- KSbI4 (space group C2/m, No. 12): TASK calculated band gap 2.13 eV